Computed values

Formula & System & Theory & Remark & Energy of the initial state relative to the neutral passivated site alone and a free H atom [eV] & Energy of the final state relative to the neutral passivated site alone and a free H atom [eV] \\
\hline
dangling bond on an As atom bonded to two Ga and one Al, close to the interface of As-terminated GaAs(001) with Al$_{2}$O$_{3}$ & 1.0 Å into the GaAs from interface 2, the lower As-terminated (001) face of GaAs against Al2O3, total charge 0, reaction: among the atoms of As• + HF, a step that breaks As-H and Al-F and forms As-H and Al-F & LC-ωPBE & one path at one site in one model; the dangling bond's spin starts on another atom; an end point may not be fully relaxed; not checked against measurements & -3.25 & -1.95 \\